DFT results

ReSe4Ti (Cmmm, orthorhombic)
functional: r²SCAN+rVV10
density of states within about 0.2 eV of the Fermi energy: 0.795 states/eV per atom

Nb3Ru4Ti (I4/mmm, tetragonal)
functional: OFR2
density of states within about 0.2 eV of the Fermi energy: 0.914 states/eV per atom

Ru2AgCu3 (Amm2), -1.5% uniaxial strain along [001]
functional: HISS
average volume per atom: 13.4 A^3/atom

AlCaNi2Si (I-4m2, tetragonal)
functional: BEEF-vdW
density of states within about 0.2 eV of the Fermi energy: 0.589 states/eV per atom

C40H24S2 (P-1, triclinic), P = 2 GPa
functional: SCC-DFTB+LJ (tight binding)
remark: doubtful
CBM effective mass: 2.83 mₑ

Al3La2Ni4Si (P-4m2, tetragonal)
functional: PET-OMat-S (machine-learned potential)
lowest optical phonon frequency at Γ (imaginary shown as negative): 47.20 cm-1

Cr3Al4In4 (Cm)
functional: DFT (r2SCAN)
remark: not the ground state
net spin moment: 0.87 μ_B/atom

Kr (P63/mmc, hexagonal), uniaxial [1-100] strain of -1%
functional: SevenNet-0+D3(BJ) (machine-learned potential)
remark: without LO-TO splitting
highest Γ-point phonon frequency: 45 cm-1

F4O2Rb2Te (I4/m, tetragonal), uniaxial [100] strain of -1.5%
functional: DD-r²SCANH
strong optical absorption onset E_onset at 10 μm⁻¹: 9.605 eV
R(589 nm): 2.846 %
refractive index n (λ = 589 nm): 1.406
imaginary refractive index (589 nm): 0.000
refractive index n (λ = 193 nm): 1.462
imaginary refractive index (193 nm): 0.000

BHf4N3 (Pm-3m, cubic)
functional: hybrid DFT (HSE06)
remark: doubtful: it includes the strain energy of another functional's geometry
ΔEf: -1.67 eV atom⁻¹

CdO6Sr4Zn (C2/m, monoclinic), P = 6 GPa
functional: DFT (r2SCAN)
average volume per atom: 14.8 A^3/atom

BeFe2Si (P4/mmm, tetragonal)
functional: r²SCAN+rVV10
ΔEf: -0.12 eV atom⁻¹

LaRh2Ga2 (P4/nmm)
functional: PET-OMat-S (machine-learned potential)
incompressibility: 111 GPa

CdSeSnTe (P63mc, hexagonal)
functional: hybrid DFT (HSE06)
CBM effective mass: 0.12 mₑ

CH4N2S (P21/c, monoclinic), P = 2 GPa
functional: HISS
calculated E_gap: 5.91 eV

C5FeO5 (C2/c)
functional: DFT (LDA)
CBM effective mass: 5.04 mₑ